Simulation summary

According to PBEsol, the band of the Si-O stretch of OH bonded to Si (mixed with the bend of OH bonded to Si; motion of the slab's own bonds; the 2nd highest in wavenumber of 3 such; one mode per cell) at the reacting site after the step O-H* + SiMe3Cl → O-SiMe3* + HCl on OH-terminated amorphous SiO₂ (4.1 OH nm⁻²) (1.5 nm² cell) (remark: not checked against measurements; one small patch, and a learned potential made the glass; the product may have lower forms) has an IR intensity per cell with the field normal to the surface of 96 km/mol.